Simulation summary

compound	space group	system	method	remark	result
BaRh2GeP	-	(100)-cut slab, approx. thickness 8 Å, Ru instead of the outermost Rh	PBEsol	-	D(E) averaged from about 0.2 eV below to about 0.2 eV above EF 0.544 states/eV per atom
Ba5SSe4	Immm	(100) surface, 9.2 Å film	MACE-MPA-0 (machine-learned potential)	-	E_surf 0.58 J m⁻²
rhombohedral Nb2Mn3Ge	R-3m, #166	V_Ge^0, 24-atom cell, μi = μi(pure element)	PBEsol	-	E_f 3.62 eV
HfZrSbAs	P-3m1	neutral Hf-on-Sb antisite, 32-atom cell, from the pure elements	HSE06	doubtful: it includes the strain energy of another functional's geometry	E_f 5.33 eV
monoclinic disodium tellurite	P21/c, #14	Se_O (site 3 of 3), 1 out of 24	r2SCAN+rVV10	-	calculated largest eigenvalue gap in the neighborhood of the Fermi level 3.294 eV; calculated highest occupied to lowest unoccupied eigenvalue gap 3.294 eV
Bi4Sb2S2Te7	P1	Ge substituting for Bi (site 3 of 4), 1 in 8	r2SCAN+D3(BJ)	doubtful: it includes the strain energy of another functional's geometry	ΔE_sub 0.87 eV
CaAg2Zn2	I4/mmm	-	r2SCAN+D3(BJ)	-	D(E) averaged from about 0.2 eV below to about 0.2 eV above EF 0.412 states/eV per atom
rhombohedral PtTe	R-3m, #166	Cr_Pt, 1 out of 14	r2SCAN+rVV10	doubtful	ΔE_sub 0.77 eV
orthorhombic AuSn (100) surface	Pnma, #62	13.0 Å thin film	HISS	doubtful	D(E) averaged from about 0.2 eV below to about 0.2 eV above EF 0.317 states/eV per atom
cubic NbNi2	Fd-3m, #227	Ti_Nb, 1 out of 8	r2SCAN	doubtful	total magnetic moment per cell 11.25 μ_B; largest on-site spin moment 0.697 μ_B
rhombohedral LiSnAs (10-11) surface	R-3m, #166	7.2 Å thin film	HSE06	doubtful: it includes the strain energy of another functional's geometry	E_surf 0.33 J m⁻²
orthorhombic ordered LaGa0.5Al2.5 (010) surface	Amm2, #38	9.9 Å thin film	PBEsol	-	E_surf 1.27 J m⁻²